Formula; Case; Theory; Remark; Activation barrier (from the adsorbed state) [eV]; Transition-state energy (relative to the separated reactants) [eV]; Reverse barrier (from the adsorbed products) [eV]; Overall barrier (largest rise from any state to a later one, desorption included) [eV]
α-cristobalite SiO2(101) with 4.9 single silanols per nm²; "reaction Y-O-H* + SiH3(NiPr2) → Y-O-SiH3* + HNiPr2 (next cycle's ligand exchange; following O-H* + YCp3 → O-Y(C5H5)2* + CpH and then O-Y(C5H5)2* + H2O → O-Y(C5H5)(OH)* + CpH and then O-Y(C5H5)(OH)* + H2O → O-Y(OH)2* + CpH; the grafted Y is bonded to three O and one OH of the surface), 1.63 nm² cell"; RPBE//r2SCAN+rVV10; "r2SCAN+rVV10 missed its lab check on barriers; a barrierless path may exist; a surface group had already gained or lost an atom, unlike in the equation; the reference surface relaxed to a lower form; the starting fragment isn't quite the equation's"; 0.30; 1.11; 1.10; 1.11